Task: estimate the r²SCAN+rVV10 result for ClF3 on unpassivated CoSi2(111), Si-Co-Si trilayer-terminated (coverage 0.91 per nm², reacted: split into Cl (on Si) and 3 × F (on Si), 3 Cl-F bonds opened) (remark: not checked against measurements; distant slab atoms move, so it may depend on the cell's size).
Answer: reactive adsorption energy relative to the gas-phase molecule (negative = exothermic) -13.34 eV

Q: What does r²SCAN on r²SCAN+rVV10 geometries give for one Xe atom in organosilicate glass (SiCOH) with one methyl group to three Si (modelled as Si30C10O55H30) (at one cell's bottleneck, centred 0.87 Å from the nearest atom of the undisturbed glass, closest contact Xe to H 2.77 Å) (remark: not checked against measurements; the glass is a bond-switching model)?
A: The activation energy for permeation, from the gas phase to the top of the easiest path through the glass is 1.22 eV and the Ea for diffusion (highest transition state on the easiest route through the glass vs. the most stable site) is 1.33 eV.

Q: What does r²SCAN give for an O atom (bonded to 1 In, 1 Ga and 1 Zn; 2.06 Å from the defect) at an O vacancy holding two H (charge +2; as one H on metal and a hydroxyl; the missing O was bonded to 2 In and 1 Ga; nearest metals Ga at 1.7 Å, In at 2.0 Å, In at 2.3 Å, In at 3.6 Å and Zn at 4.6 Å) in amorphous InGaZnO4 with a low mass density of 4.75 g cm⁻³ (remark: such values missed their lab check; a learned potential made the glass)?
A: The ¹⁷O QCC (C_Q) is 4.32 MHz and the quadrupolar asymmetry parameter ηQ is 0.55.

Q: What does transition-state theory on r²SCAN+rVV10 give for a single Rh atom adsorbed at the B step edge (triangular microfacet) of Cu(111) (remark: this method missed its lab check on barriers; the adatom is metastable, as it's lower once it enters or rearranges the surface; only a scale, as the barrier is under 3 kT)?
A: The rate constant k(25 °C) per path for terrace hops is 4.5e+11 s⁻¹, the rate constant k(100 °C) per path for terrace hops is 6.1e+11 s⁻¹, the rate constant k(250 °C) per path for terrace hops is 8.7e+11 s⁻¹ and the rate constant k(400 °C) per path for terrace hops is 1.1e+12 s⁻¹.

Q: What does HSE06 give for a H–Cl defect pair (H_i–Cl_C) in 4H-SiC (P63mc, no. 186) (minimum-energy configuration at every charge state) (remark: not checked against measurements)?
A: The (2+/+) CTL above the VBM is 2.24 eV, the pressure dependence of the (+2/+1) level above EV, d(ET − EV)/dP is 7 meV/GPa and the d(EC − ET)/dp, +2/+1 level is -5 meV/GPa.

Q: What does r²SCAN+rVV10 give for a C atom (bonded to 3 H and C; C-C 1.51 Å) of intact adsorbed GaEt3 on Si(100)-p(2×2) (clean, buckled dimers) (coverage = 0.85/nm2) (remark: at best metastable, as a reacted form is lower)?
A: The minimum bond distance r_min(C–H) is 1.09 angstrom, the maximum bond distance r_max(C–H) is 1.13 angstrom and the z − z(top heavy atom of the adsorbate-free surface) is 2.3 angstrom.

Task: estimate the r²SCAN result for C in fcc Ir (at the Σ7 (321)[-111] STGB) (interstitial occupancy, solute areal density of 1.21×10¹⁴ cm⁻²).
Answer: nearest-neighbor C-Ir distance (shortest) 1.98 angstrom, q_Bader(C solute) -0.58 e and normal expansion relative to the clean grain boundary 0.08 angstrom

Q: What does TASK on r²SCAN geometries give for bulk Ge (Fd-3m) containing As_Ge defects at a site fraction of 1.56% (6.8×10²⁰ cm⁻³) (periodic neutral impurities, r2SCAN lattice of the undoped host, spin-orbit coupling neglected, conduction band minimum taken at the L point) (remark: not checked against measurements)?
A: The zone-folding-corrected Fermi velocity ratio vF(doped)/vF(undoped band) is 0.96, the retained spectral weight (unfolded band, Fermi surface) is 86 %, the As-derived fraction of the band at the Fermi level EF is 6.3 % and the percentage contribution of the replaced atom to the undoped band at the Fermi level is 1.6 %.

Task: estimate the HSE06 on r²SCAN geometries result for a Ga atom (with a share of the trapped electrons; neighbours O at 1.90, 1.91 and 1.96 Å; nearest metal Zn at 2.43 Å; 1.75 Å from the defect) at an O vacancy holding one H (charge -1; as H on metal; the missing O was bonded to 2 Ga and 1 Zn; nearest metals Zn at 1.2 Å, Ga at 1.8 Å, Ga at 2.2 Å, Zn at 3.1 Å and Zn at 3.6 Å) in amorphous In-Ga-Zn-O (In:Ga:Zn = 1:3:2) (remark: such values missed their lab check; a learned potential made the glass; metals trap two of the electrons, and in HSE06 such forms are almost never as stable as charge +1; includes a lasting rearrangement of the glass).
Answer: nuclear quadrupole coupling constant C_Q of ⁷¹Ga -31.2 MHz and quadrupolar asymmetry parameter ηQ 0.45

Task: estimate the scalar-relativistic r²SCAN result for an isolated pair of neutral S and Ga atoms (lowest electronic state found, positive if the Ga end is positive).
Answer: net electric dipole at a pair distance of 0.2 Å 0.16 D, net electric dipole at a pair distance of 0.25 Å -0.19 D, net electric dipole at a pair distance of 0.3 Å -5.08 D, net electric dipole at a pair distance of 0.35 Å -1.06 D, net electric dipole at a pair distance of 0.4 Å -2.81 D and net electric dipole at a pair distance of 0.45 Å -1.61 D

Q: What does PBEsol ΔSCF on r²SCAN+rVV10 geometries give for an O atom (bonded to C and Si, and to Ru of the surface; one of 2 alike) of intact adsorbed Si(OEt)4 on Ru(0001), with a quarter layer of O in hcp hollows (2×2) (coverage 0.99 per nm²) (remark: its lab check passed, but had no case like this)?
A: The O 1s BE (vs. EF, one-point calibration to experiment) is 532.45 eV.

Task: estimate the ωB97M(2)//PBE0-D3(BJ) result for the gas-phase reaction V(SiH3)Cl3 → VCl3 + SiH3 (remark: not checked against measurements).
Answer: bond dissociation energy at 298 K (as an enthalpy) 158.0 kJ/mol

Q: What does r²SCAN give for an H on metal at an O vacancy holding one H (charge -1; with two electrons trapped on metals) in amorphous In-Ga-Zn-O (In:Ga:Zn = 3:1:2) (remark: such values missed their lab check, which had only other elements; a learned potential made the glass; most sites may ionize in a larger cell; some sites include a lasting rearrangement of the glass; most sites are probably less stable than at charge +1)?
A: The magnitude of the ²H NQCC C_Q, 10-site average is 0.060 MHz, the min abs(C_Q) for ²H over 10 sites is 0.037 MHz, the max abs(C_Q) for ²H over 10 sites is 0.087 MHz, the spread (1 s.d.) in the absolute value of the nuclear quadrupole coupling constant C_Q of ²H among 10 sites is 0.017 MHz, the size of the quadrupole coupling C_Q of ²H (mean over the 3 sites where it's bonded to 2 In) is 0.051 MHz and the size of the quadrupole coupling C_Q of ²H (mean over the 3 sites where it's bonded to 1 In and 1 Zn) is 0.071 MHz.

Q: What does r²SCAN+rVV10 give for polar Pca2₁ ZrO2 containing Nd on 6.25% of cation sites together with compensating O-site vacancies on 1.56% of O sites (no applied stress, Zr30Nd2O63 quasirandom supercell (one configuration), homogeneous reversal via polar-spacer layer interchange) (remark: 4f levels left out)?
A: The volume per cation site (TS) is 34.51 Å^3 and the calculated energy band gap (at the transition state) is 3.94 eV.

Q: What does r²SCAN-D4//PBE0-D3(BJ) give for the gas-phase reaction CH3C(O)CHCO → CH3C(CH)O + CO (remark: not checked against measurements; a ground state's spin is unsure)?
A: The enthalpy of reaction at 298 K is 333.4 kJ/mol.

Q: What does HSE06 on r²SCAN geometries give for Si (Fd-3m) with Bi on 1.85% of the Si sites (9.2×10²⁰ cm⁻³) (periodic array of neutral dopants, at the undoped r2SCAN lattice, no spin-orbit coupling) (remark: not checked against measurements)?
A: The number of free electrons per dopant atom is 1 and the calculated bandgap of the undoped material is 1.149 eV.